DFT results

CH2OH adsorbed on Ir(211) precovered with 1.6 (MeCp) per nm², 1.82 nm² cell | rev-vdW-DF2 | q_ads (Bader): -0.16 e | work function shift upon adsorption: -0.16 eV | highest unscaled harmonic adsorbate frequency ω_max: 3566 cm-1
RhCl(CO)2 adsorbed on Rh(211) precovered with 7.5 CH3 per nm², 1.07 nm² cell | rev-vdW-DF2 (remark: the layer rearranges into a higher form than its reference, and a lower one may exist) | q_ads (Bader): -0.63 e | work function shift upon adsorption: 0.51 eV | highest unscaled harmonic adsorbate frequency ω_max: 1813 cm-1